Compound	Space group	Case	Method	Result
indium aluminum phosphide (In5AlP6)	P-4m2	+1.2% uniaxial strain along [001]	PBE	a-axis lattice constant 4.139 Å; c 17.86 Å; theoretical density 4.271 g/cm3; mean NN distance 2.537 Å; minimum first-shell coordination distance d_min of In 2.572 Å; maximum first-shell bond length around indium 2.582 Å
copper lead hydride (CuPbH3)	Pm-3m	-	PET-OMat-S (machine-learned potential)	volume per atom 10.7 Å³ per atom